Simulation summary

formula, space group, system, functional, remark, result
CoNiCu3, -, "(11-20) film, about 7 Å thick, with Ru for the outermost Co", BLYP, -, total magnetic moment per atom 0.29 μ_B/atom
Cu2Pb3SrO4F4, Amm2, -, SevenNet-l3i5 (machine-learned potential), -, volume 15.4 Å^3/atom
Zn2RuY, I4/mmm, "aluminum substituting for zinc (Al_{Zn}), 1 in 16", BLYP, -, DOS within ~0.4 eV of EF 0.395 states/eV per atom
Al3Cu2NiIr2, Cmm2, "palladium substituting for nickel (Pd_{Ni}), 1 in 4", HSE06, doubtful: it includes the strain energy of another functional's geometry, energy of substitution -0.46 eV
USbTe, P4/nmm, "neutral uranium vacancy (V_{U}), 24-atom cell", optPBE-vdW, -, DOS within ~0.4 eV of EF 1.704 states/eV per atom; spin polarization P close to the Fermi level 81.07 %; max. atomic spin moment ms 2.222 Bohr magnetons
Au5AgTi4, Cmmm, -, MACE-MPA-0 (machine-learned potential), doubtful: the cell and its end members may not have kept one structure, formation energy referenced to the I4/mmm phases of Ti2Au3 and Ti2Ag3 -6.676 meV/atom
InCr4GeC2, P-6m2, "aluminum substituting for germanium (Al_{Ge}), 1 in 4", PBEsol, "doubtful: the cells may be in different spin or electronic states, so their differences needn't come from the stated change", total spin moment ms of the cell 1.666 Bohr magnetons
stannite SnHgCu2Se4, -, "silicon substituting for tin (Si_{Sn}), 1 in 5", LDA, doubtful: it includes the strain energy of another functional's geometry, energy of substitution -0.14 eV
infinite-layer CuCaO2, -, "fluorine substituting for oxygen (F_{O}), 1 in 16", r²SCAN+D4, -, energy of substitution -1.31 eV
CsPO2H2, Pnma, "(100) slab, 12.7 Å film", HSE06, -, calculated electronic band gap 5.99 eV
NbPtSi, Pnma, "(001) surface, 7.4 Å film", HSE06, -, workfunction 4.50 eV
ZnCd3Se4, P-43m, "indium substituting for zinc (In_{Zn}), 1 in 4", HSE06, doubtful: it includes the strain energy of another functional's geometry, energy of substitution 1.30 eV